crystal  space group  system  theory  remark  result
ordered WS$_{0.5}$Se$_{0.5}$Te  P3m1, No. 156  Bi at the Te position ($\mathrm{Bi_{Te}}$) (site 2 of 2), 1/8 substitution  r2SCAN+rVV10  -  computed HOMO-LUMO gap 0.000 eV
BiSb$_5$Se$_3$Te$_6$  P1, No. 1  -  PBE+D3(BJ)  -  computed HOMO-LUMO gap 0.062 eV
NbP  I4$_1$md, No. 109  neutral Li at an interstitial site ($\mathrm{Li_{i}}$), 36-site supercell  DFT-LDA  -  computed HOMO-LUMO gap 0.000 eV
AlAsGa$_2$Sb$_2$  C2, No. 5  Se at the Sb position ($\mathrm{Se_{Sb}}$) (next to 4 Ga), 1/10 substitution  GGA-PBE  doubtful: it relaxed to a cell whose proportions differ from the given one's by over 8%  computed HOMO-LUMO gap 0.000 eV
HfS3  P21/m  I substituting for S (site 1 of 3), under +1.5% of biaxial strain in the (001) plane, 4.17% I  PBE+D3(BJ)  -  computed HOMO-LUMO gap 0.000 eV
ordered W$_{0.5}$Mo$_{0.5}$Se$_{1.5}$Te$_{0.5}$  P3m1, No. 156  neutral W vacancy defect ($\mathrm{Vac_{W}}$), 24-site supercell  LAK  doubtful: the moment doesn't fit the electron count, so bands are partly filled on this k-mesh  computed HOMO-LUMO gap 0.000 eV
Ru4GeSi3  R3  Bi substituting for Si, 1 in 12  GGA-PBEsol  -  computed HOMO-LUMO gap 0.000 eV
ordered Sn$_{0.125}$Ge$_{0.875}$  P3m1, No. 156  As at the Sn position ($\mathrm{As_{Sn}}$), 1/4 substitution  rev-vdW-DF2  -  computed HOMO-LUMO gap 0.000 eV
Sr2MnO4  I4/mmm  neutral Mn-on-Sr antisite, 28-atom cell  HSE03  -  computed HOMO-LUMO gap 1.093 eV; net spin magnetization integrated over the cell 5 μ_B; largest local spin magnetic moment μ$_{spin}$ 4.543 μ_B
Cu$_2$O$_4$Pd  C2/c, No. 15  neutral O vacancy defect ($\mathrm{Vac_{O}}$) (site 1 of 2), 28-site supercell  GGA-PBE  -  computed HOMO-LUMO gap 0.000 eV
hexagonal BiNa$_3$  P6$_3$/mmc, No. 194  -  r2SCAN+D4  -  computed HOMO-LUMO gap 0.000 eV
GeSb$_2$SnTe$_5$  Cm, No. 8  Br at the Te position ($\mathrm{Br_{Te}}$) (site 2 of 5), 1/20 substitution  DFT-LDA  -  computed HOMO-LUMO gap 0.000 eV
AlN$_3$ScY  P3m1, No. 156  C at the N position ($\mathrm{C_{N}}$) (next to 3 Al and 3 Sc), 1/12 substitution  B3LYP  doubtful: the moment doesn't fit the electron count, so bands are partly filled on this k-mesh  computed HOMO-LUMO gap 0.000 eV; net spin magnetization integrated over the cell 0.750 μ_B; largest local spin magnetic moment μ$_{spin}$ 0.273 μ_B
ordered MoS$_{0.5}$SeTe$_{0.5}$  P3m1, No. 156  Bi at the Te position ($\mathrm{Bi_{Te}}$), +1.6% (0001) epitaxial strain, dopant fraction 1/4  PBE+D3(BJ)  -  computed HOMO-LUMO gap 0.000 eV
ordered GaTe$_{0.5}$Se$_{0.5}$  P3m1, No. 156  -  PBE+D3  -  computed HOMO-LUMO gap 0.170 eV
MgCaO2  R-3m  neutral O vacancy, 28-atom cell  PBEsol0  -  computed HOMO-LUMO gap 3.223 eV